With r2SCAN with half a core hole, we obtain for a random O atom in underdense amorphous InGaZnO4 of density 5.53 g/cm³ (free of defects) (remark: such values missed their lab check; a learned potential made the glass) a mean O K-edge absorption threshold energy over the 4 sites coordinated to 1 Ga and 3 Zn (defined at 0.25 Mb, 1 eV broadening, energy axis calibrated on the measured ZnO peak) of 532.21 eV, an onset energy E_onset of the O K absorption edge at 0.25 Mb (average of the 5 sites with a first coordination shell of 2 In, 1 Ga and 1 Zn, 1 eV broadening, calibrated against the measured ZnO peak) of 532.00 eV, a mean O K-edge absorption threshold energy over the 5 sites coordinated to 2 In and 2 Zn (defined at 0.25 Mb, 1 eV broadening, energy axis calibrated on the measured ZnO peak) of 531.55 eV, an onset energy E_onset of the O K absorption edge at 0.25 Mb (average of the 4 sites with a first coordination shell of 4 In, 1 eV broadening, calibrated against the measured ZnO peak) of 531.59 eV and a mean O K-edge absorption threshold energy over the 6 sites coordinated to 1 In and 2 Ga (defined at 0.25 Mb, 1 eV broadening, energy axis calibrated on the measured ZnO peak) of 532.51 eV.
Calculations on an O atom (neighbours Ga at 1.85 Å (which has 4 O), Zn at 1.92 Å (5 O), In at 2.04 Å (5 O); 3.28 Å from the defect) at an O vacancy (charge 0; the missing O was bonded to 1 In, 1 Ga and 2 Zn; nearest metals Ga at 1.6 Å, In at 1.6 Å, Zn at 2.7 Å, Zn at 2.9 Å and Ga at 3.1 Å) in amorphous multicomponent oxide with In, Ga and Zn cations in a mole ratio of 1:1:2 (broadening of 1 eV, energy axis shifted so the ZnO peak matches experiment) with LAK with a full core hole on r2SCAN geometries (remark: such values missed their lab check; a learned potential made the glass) yield an O K-edge XANES onset energy at σ = 0.25 Mb of 531.56 eV, an O K-edge absorption centroid position in the 528–548 eV window of 538.76 eV, an energy of the 1st of 4 peaks in the oxygen K-edge X-ray absorption spectrum of 532.6 eV, an O K-edge absorption peak energy (2nd of 4 peaks) of 537.3 eV, a photon energy at the 3rd of 4 O K-edge absorption maxima of 541.3 eV and a location of the 4th of 4 maxima in the O K-edge absorption cross-section of 545.8 eV.
Calculations on the O atom (of those within 4 Å) whose 1s level changes most at an O vacancy (charge +2) in In-Ga-O in the amorphous phase (In:Ga at. ratio 1:2) with r2SCAN with half a core hole (remark: such values missed their lab check; a learned potential made the glass; some sites include a lasting rearrangement of the glass) yield a mean O K-edge absorption threshold energy over the 6 sites coordinated to 2 In and 2 Ga (defined at 0.25 Mb, 1 eV broadening, energy axis calibrated on the measured ZnO peak) of 532.12 eV, a mean O K-edge absorption threshold energy over the 16 sites coordinated to 1 In and 2 Ga (defined at 0.25 Mb, 1 eV broadening, energy axis calibrated on the measured ZnO peak) of 532.25 eV, an E_centroid (O K-edge XAS, 528–548 eV, 1 eV broadening, calibrated to expt. ZnO peak, avg. of 37 sites) of 538.96 eV, a lowest of 37 site-resolved oxygen K-edge absorption centroids (taken from 528 to 548 eV, spectra broadened by 1 eV and calibrated to the experimental ZnO peak) of 538.24 eV, a spectral centre of mass of the O K-edge absorption (528 to 548 eV, 1 eV smearing, calibrated using the measured peak of ZnO, maximum among 37 sites) of 539.52 eV and a 1-standard-deviation spread in the center of gravity of the O K-edge absorption spectrum over 37 sites of 0.34 eV.